Ag3Pd/Ag(111), 25 °C by RPBE energies in a Boltzmann average over cells with 0 to 3 CO => CO surface coverage 0.25 ML